Task: estimate the GGA-PBEsol result for N at the Σ3 (112)[1-10] symmetric tilt grain boundary in fcc Ir (one solute atom per 0.72 nm²) (remark: only its sign in r2SCAN was checked against measurements).
Answer: Rice-Wang ΔW_sep per solute, most favorable free-surface site on either side of the fracture (< 0 embrittling) -2.75 eV

Q: What does GGA-PBEsol give for interstitial N at the Σ5 (310)[001] symmetric tilt grain boundary in CsCl-type IrAl (one solute atom per 0.85 nm²) (remark: not checked against measurements)?
A: The Rice-Wang ΔW_sep per solute, most favorable free-surface site on either side of the fracture (< 0 embrittling) is -0.48 eV.

Task: estimate the GGA-PBEsol result for Zr at the Σ9 symmetric tilt boundary with GB plane (221) and tilt axis [1-10] in bcc Mo (solute concentration at the boundary of 1 atom/0.89 nm²) (remark: only its sign in r2SCAN was checked against measurements).
Answer: Rice-Wang ΔW_sep per solute, most favorable free-surface site on either side of the fracture (< 0 embrittling) 0.09 eV

Q: What does r²SCAN give for C on the Si site at the Σ11 (113)[1-10] symmetric tilt grain boundary in fluorite NiSi2 (solute concentration at the boundary of 1 atom/0.72 nm²) (remark: not checked against measurements)?
A: The Rice-Wang ΔW_sep per solute, most favorable free-surface site on either side of the fracture (< 0 embrittling) is 0.77 eV, the Δ(2γ_int), solute at its most stable site on either fracture surface is 0.17 J/m² and the free surface segregation energy E_seg (bulk NiSi2 substitutional reference, solute in its lowest-energy site on either fracture surface, exothermic negative) is -1.13 eV.

Q: What does GGA-PBEsol give for interstitial N at the coincidence interface of Al-terminated θ-CuAl2(001) with TiN(001) (one solute atom per 0.72 nm², matched at 1:4 surface cells, rotated by 0°, TiN strained by 0.3% and 0.3%) (remark: the same calculation in r2SCAN missed its lab check; an idealized interface, with no sites tried inside the TiN)?
A: The Rice-Wang change in work of separation per solute atom, solute on the CuAl2 fracture surface (negative if embrittling) is -0.02 eV.

Task: estimate the r²SCAN result for Zn substituting for Ru at the Σ5 (310)[001] symmetric tilt grain boundary in CsCl-type RuAl (one solute atom per 0.84 nm²) (remark: not checked against measurements).
Answer: Rice-Wang ΔW_sep per solute, most favorable free-surface site on either side of the fracture (< 0 embrittling) -1.21 eV, Δ(2γ_int), solute at its most stable site on either fracture surface -0.23 J/m² and free surface segregation energy E_seg (bulk RuAl substitutional reference, solute in its lowest-energy site on either fracture surface, exothermic negative) -1.73 eV

Q: What does r²SCAN give for N segregant at the coincidence interface between Mo(110) and β-Si3N4(0001) (1.05 nm² of interface per solute atom, surface cell ratio 15:2, relative rotation 19.5°, residual Si3N4 strain 3.6% / 1.5%) (remark: this method missed its lab check; an idealized interface, with no sites tried inside the Si3N4; the fracture surfaces are metastable; includes a transfer of charge that parted faces wouldn't have)?
A: The Rice-Wang change in work of separation per solute atom, solute on the Si3N4 fracture surface (negative if embrittling) is 2.55 eV and the areal change in work of separation caused by the solute (negative if embrittling), solute on the Si3N4 fracture surface is 0.39 J/m².

Q: What does r²SCAN give for S substituting for Ti at the (101) twin boundary in C54 TiSi2 (one solute atom per 0.80 nm², with a the shortest axis and c the longest) (remark: not checked against measurements; the host has moments that may be an artifact)?
A: The Rice-Wang ΔW_sep per solute, most favorable free-surface site on either side of the fracture (< 0 embrittling) is -4.52 eV, the Δ(2γ_int), solute at its most stable site on either fracture surface is -0.90 J/m² and the free surface segregation energy E_seg (bulk TiSi2 substitutional reference, solute in its lowest-energy site on either fracture surface, exothermic negative) is -4.91 eV.

Task: estimate the r²SCAN result for W impurity at the Sigma 11 (113) symmetric tilt boundary about [1-10] in fcc Cu (solute concentration at the boundary of 1 atom/0.85 nm²) (remark: only its sign was checked against measurements).
Answer: Rice-Wang ΔW_sep per solute, most favorable free-surface site on either side of the fracture (< 0 embrittling) -0.07 eV and Δ(2γ_int), solute at its most stable site on either fracture surface -0.01 J/m²

Q: What does GGA-PBEsol give for Co segregant at the coincidence interface between Cu(111) and β-Si3N4(0001) (0.50 nm² of interface per solute atom, surface cell ratio 9:1, relative rotation 0°, residual Si3N4 strain -0.3% / -0.3%) (remark: the same calculation in r2SCAN missed its lab check; an idealized interface, with no sites tried inside the Si3N4; the conductor would break within itself first; the fracture surfaces are metastable; includes a transfer of charge that parted faces wouldn't have)?
A: The Rice-Wang change in work of separation per solute atom, solute on the Si3N4 fracture surface (negative if embrittling) is 0.54 eV.

Task: estimate the RPBE result for P substituting for Al at the Σ5 (310)[001] symmetric tilt grain boundary in CsCl-type NiAl (one solute atom per 0.78 nm²) (remark: not checked against measurements).
Answer: Rice-Wang ΔW_sep per solute, most favorable free-surface site on either side of the fracture (< 0 embrittling) -0.65 eV

Task: estimate the RPBE result for Al3Sc (L12, Cu3Au structure type), Σ5 (210)[001] symmetric tilt GB, Mn on Sc site (solute concentration at the boundary of 1 atom/1.12 nm²) (remark: not checked against measurements).
Answer: Rice-Wang ΔW_sep per solute, most favorable free-surface site on either side of the fracture (< 0 embrittling) -0.16 eV

Q: What does RPBE give for Pd at the coincidence-site interface formed by joining Cu(111) to Ru(0001) (interfacial solute density of one atom per 0.72 nm², 13:12 surface cells in coincidence at 16.1°, ruthenium layer strained by -2.7% and -2.7%) (remark: the same calculation in r2SCAN missed its lab check; an idealized interface, with no sites tried inside the Ru; the conductor would break within itself first)?
A: The solute-induced change in the work of separation per solute atom in the Rice-Wang model, solute on the Cu side after fracture (negative = embrittling) is -0.12 eV.

Task: estimate the r²SCAN result for Al-for-Si substitution at the (211) twin boundary in C11b MoSi2 (solute concentration at the boundary of 1 atom/0.85 nm²) (remark: not checked against measurements).
Answer: Rice-Wang change in cleavage work per impurity atom (negative when embrittling), impurity left in place on cleavage 0.70 eV, segregation-induced change in ideal work of fracture per unit area, solute staying at its as-cleaved site 0.13 J/m² and free surface segregation energy E_seg (bulk MoSi2 substitutional reference, solute not moved from its as-cleaved site, exothermic negative) 0.03 eV

Task: estimate the RPBE result for Si substituting for Ru at the coincidence interface of RuAl(110) with Ta-terminated WC-type TaN(0001) (one solute atom per 1.51 nm², matched at 6:10 surface cells, rotated by 24.7°, TaN strained by 1.6% and -0.5%) (remark: the same calculation in r2SCAN missed its lab check; an idealized interface, with no sites tried inside the TaN; a lower, rearranged form isn't counted; the conductor would break within itself first).
Answer: Rice-Wang change in work of separation per solute atom, solute on the RuAl fracture surface (negative if embrittling) -1.18 eV

Q: What does GGA-PBEsol give for Sn at the coincidence-site interface formed by Cu(111) and wurtzite-type AlN(0001) with Al termination (0.72 nm² of interface per solute atom, surface cell ratio 13:9, relative rotation 13.9°, residual AlN strain -2.2% / -2.2%) (remark: the same calculation in r2SCAN missed its lab check; an idealized interface, with no sites tried inside the AlN; the conductor would break within itself first)?
A: The solute-induced change in the work of separation per solute atom in the Rice-Wang model, solute on the Cu side after fracture (negative = embrittling) is -1.14 eV.

Q: What does GGA-PBEsol give for the Ru(0001)/bcc Ta(110) CSL heterointerface containing H (interfacial solute density of one atom per 0.76 nm², 6:5 surface cells in coincidence at 19.5°, tantalum layer strained by 0.2% and -1.8%) (remark: the same calculation in r2SCAN missed its lab check; an idealized interface, with no sites tried inside the Ta; the conductor would break within itself first)?
A: The solute-induced change in the work of separation per solute atom in the Rice-Wang model, solute on the Ru side after fracture (negative = embrittling) is -0.39 eV.

Q: What does RPBE give for P-doped Σ7 (21-30)[0001] symmetric tilt grain boundary of hcp Ru (solute concentration at the boundary of 1 atom/0.61 nm²) (remark: only its sign in r2SCAN was checked against measurements; the host has moments that may be an artifact)?
A: The Rice-Wang ΔW_sep per solute, most favorable free-surface site on either side of the fracture (< 0 embrittling) is -1.12 eV.

Q: What does r²SCAN give for CuAl2 (θ phase) (211) twin boundary with Cl on Al sites (solute concentration at the boundary of 1 atom/0.74 nm²) (remark: not checked against measurements)?
A: The Rice-Wang change in cleavage work per impurity atom (negative when embrittling), impurity left in place on cleavage is -1.86 eV, the segregation-induced change in ideal work of fracture per unit area, solute staying at its as-cleaved site is -0.40 J/m² and the free surface segregation energy E_seg (bulk CuAl2 substitutional reference, solute not moved from its as-cleaved site, exothermic negative) is -2.55 eV.

Q: What does GGA-PBEsol give for B substituting for Si at the coincidence interface of tetragonal MoSi2(110) with β-Si3N4(0001) (0.53 nm² of interface per solute atom, surface cell ratio 3:1, relative rotation 29.9°, residual Si3N4 strain 3.1% / 2.8%) (remark: the same calculation in r2SCAN missed its lab check; an idealized interface, with no sites tried inside the Si3N4; the fracture surfaces are metastable)?
A: The Rice-Wang change in work of separation per solute atom, solute on the MoSi2 fracture surface (negative if embrittling) is 0.37 eV.

Task: estimate the RPBE result for Co impurity at the Sigma 11 (113) symmetric tilt boundary about [1-10] in fcc Rh (solute concentration at the boundary of 1 atom/0.84 nm²) (remark: only its sign in r2SCAN was checked against measurements).
Answer: Rice-Wang ΔW_sep per solute, most favorable free-surface site on either side of the fracture (< 0 embrittling) -0.07 eV

Q: What does r²SCAN give for As substituting for Si at the coincidence interface of tetragonal WSi2(110) with Ti-terminated TiN(111) (one solute atom per 0.71 nm², matched at 4:9 surface cells, rotated by 0.2°, TiN strained by 1.2% and 0.4%) (remark: this method missed its lab check; an idealized interface, with no sites tried inside the TiN; the conductor would break within itself first)?
A: The Rice-Wang change in work of separation per solute atom, solute on the WSi2 fracture surface (negative if embrittling) is -0.66 eV and the areal change in work of separation caused by the solute (negative if embrittling), solute on the WSi2 fracture surface is -0.15 J/m².

Task: estimate the r²SCAN result for C at the Ir(111)/TaN(0001) coincidence interface with Ta-terminated WC-type TaN (1.02 nm² of interface per solute atom, surface cell ratio 16:13, relative rotation 13.9°, residual TaN strain 2.7% / 2.7%) (remark: this method missed its lab check; an idealized interface, with no sites tried inside the TaN; the host has moments that may be an artifact; the conductor would break within itself first).
Answer: Rice-Wang change in work of separation per solute atom, solute on the TaN fracture surface (negative if embrittling) -1.33 eV and areal change in work of separation caused by the solute (negative if embrittling), solute on the TaN fracture surface -0.21 J/m²

Q: What does RPBE give for P on the Si site at the (114)[1-10] symmetric tilt grain boundary in C11b WSi2 (solute concentration at the boundary of 1 atom/0.82 nm²) (remark: not checked against measurements)?
A: The Rice-Wang change in cleavage work per impurity atom (negative when embrittling), impurity left in place on cleavage is -0.64 eV.